{"compound": "O-Al2 dangling bond near the amorphous-Al2O3/monolayer-MoS2 heterointerface", "system": "2.0 Å from interface 2 on the amorphous Al2O3 side", "method": "TASK", "remark": "one site in one model; one charge is only metastable; the defect moves or rebonds away from this site; the same calculation in HSE06 missed its lab check", "trap energy above the valence band of 1L MoS2, +1/0 transition [eV]": -0.57}
{"compound": "S vacancy in the near-interface region of amorphous HfO2 on a single MoS2 layer", "system": "depth 1.5 Å in the MoS2 monolayer from interface 2, 3 Mo neighbours", "method": "r2SCAN+rVV10", "remark": "one site in one model; one charge is only metastable; a broken-symmetry spin state; the same calculation in HSE06 missed its lab check", "trap energy above the valence band of 1L MoS2, -1/-2 transition [eV]": 1.82}
{"compound": "interstitial H near the interface of h-BN on monolayer MoS2", "system": "0.5 Å into the h-BN from interface 1, bonded to 1 N at charge +1, bonded to 1 S at charge -1", "method": "HISS", "remark": "one site in one model; one charge is only metastable; includes a wider rearrangement of the stack; not converged with the cell's size; the same calculation in HSE06 missed its lab check", "trap energy above the valence band of 1L MoS2, +1/-1 transition [eV]": 2.18}
{"compound": "S vacancy in the near-interface region of amorphous SiO2 on a single MoS2 layer", "system": "1.5 Å from interface 1 in monolayer MoS2", "method": "TASK", "remark": "one site in one model; includes a wider rearrangement of the stack; a broken-symmetry spin state; the same calculation in HSE06 missed its lab check", "trap energy above the valence band of 1L MoS2, 0/-1 transition [eV]": 1.44}